{"formula": "V3Ni9Cu4", "sg": "P21/m", "case": "(001) surface, slab: large", "xc": "RPBE", "E_ads(H) from RPBE [eV]": -0.26, "E_ads(S) from RPBE [eV]": -0.99, "RPBE adsorption energy of H relative to that of S [eV]": 0.73}
{"formula": "TcGa2Al", "sg": "P42/mnm", "xc": "r2SCAN", "mass density [g/cm³]": 6.04, "energy relative to competing phases [meV per atom]": 153, "cohesive energy per atom [eV atom⁻¹]": 4.07, "Fermi-level density of states [per eV per atom]": 0.47}
{"formula": "Ta4C3As2", "sg": "P-3m1", "xc": "r2SCAN", "heat of formation [eV atom⁻¹]": -0.51}
{"formula": "Ta3B2C2", "sg": "P-6m2", "case": "face: (0 0 1), rich: C", "xc": "PBEsol", "γ_(001) (most stable termination, C-rich limit) [J m⁻²]": 3.11, "work function of the most stable (001) termination in the C-rich limit [eV]": 6.12}
{"formula": "rock salt SrO", "case": "ion: H, by: interstitial, directions: 3", "xc": "r²SCAN (on a learned potential's structures, which DFT didn't relax again where its forces were small, with any size correction from that potential's own relaxations)", "remark": "here with no correction for the supercell's size", "Em (H_i, 3D) [eV]": 0.82}
{"formula": "In15IrV15AsO64", "sg": "P1", "xc": "HSE06", "theoretical bandgap [eV]": 1.91}
{"formula": "ZnAl2Te4", "sg": "Pnma", "case": "hydrogen interstitial (H_i)", "xc": "r²SCAN, against HSE06's band edges", "remark": "relaxed again to a volume 8% larger than its try's", "donor level below the CBM [eV]": 1.18, "acceptor level above the VBM [eV]": 0.99, "ionization energy of the deepest defect level, measured from the nearer band edge [eV]": 0.99, "defect formation energy of interstitial hydrogen in the +1 charge state for EF at the top of the valence band [eV]": 0.62}
{"formula": "PdRuO4", "sg": "Cmmm", "xc": "r2SCAN", "site magnetic moment (max.) [μ_B]": 0.98, "spontaneous magnetization [T]": 0.00, "abs((N_↑ − N_↓)/(N_↑ + N_↓)) at EF [%]": 0.00, "energy of the lowest non-ferromagnetic order relative to the ferromagnetic state [meV per magnetic atom]": -55}
{"formula": "ordered Ba0.5Sr0.5Ge0.5Si1.5 (010) surface", "sg": "Pnma", "xc": "r2SCAN", "surface formation energy [J m⁻²]": 0.55}
{"formula": "Mn5Fe5Ga2", "sg": "C2/m", "xc": "r2SCAN", "total magnetic moment per atom [μB per atom]": 1.86}
{"formula": "NaBa3BiO6", "sg": "R-3c", "xc": "PBEsol, with faces that a learned potential relaxed and DFT didn't", "energy of formation of a 5 nm nanocrystal based on surface slabs optimised with an ML potential instead of DFT [eV atom⁻¹]": -2.028}
{"formula": "La5Ga12", "sg": "R-3m", "xc": "r²SCAN+rVV10", "heat of formation [eV atom⁻¹]": -0.70}
{"formula": "CrMoO6", "sg": "P2_1/c", "xc": "r²SCAN+rVV10", "heat of formation [eV atom⁻¹]": -1.87}
{"formula": "Ti2TaC3", "sg": "C2/m", "xc": "r2SCAN", "total magnetic moment per atom [μB per atom]": 0.00}
{"formula": "ordered SrZr0.5Ti0.5N2", "sg": "P4mm", "xc": "r2SCAN", "mass density [g/cm³]": 4.89, "energy relative to competing phases [meV per atom]": 8, "cohesive energy per atom [eV atom⁻¹]": 5.72}
{"formula": "LiBiTeO6", "sg": "P4_2nm", "xc": "r²SCAN+rVV10", "total magnetic moment per atom [μB per atom]": 0.00}
{"formula": "V16Cd8C11", "sg": "R-3m", "xc": "PBEsol", "bulk modulus B [GPa]": 164}
{"formula": "Cs4Na3CaSbTe3", "sg": "P2_1/m", "xc": "r²SCAN+rVV10", "mass density [g/cm³]": 3.93, "energy relative to competing phases [meV per atom]": 6, "cohesive energy per atom [eV atom⁻¹]": 2.77}
{"formula": "Th3Ni3Sb4", "sg": "I-43d", "xc": "r²SCANh", "theoretical bandgap [eV]": 1.22}
{"formula": "Mo2GeCAs", "sg": "R3m", "xc": "r2SCAN", "total magnetic moment per atom [μB per atom]": 0.00}
{"formula": "AgTeS", "sg": "P2_13", "xc": "r²SCAN+rVV10", "atomic volume [Å3/atom]": 23.6}
{"formula": "GeOsS", "sg": "Pmn2_1", "xc": "HSE06", "theoretical Eg (direct) [eV]": 1.76, "theoretical energy gap including spin-orbit interaction [eV]": 1.31}
{"formula": "Sr6MgFe2WO14", "sg": "C2", "xc": "r²SCAN+U", "bulk modulus B [GPa]": 131}
{"formula": "SrLa2ZnO5", "sg": "I4/mcm", "xc": "r2SCAN", "atomic volume [Å3/atom]": 14.8}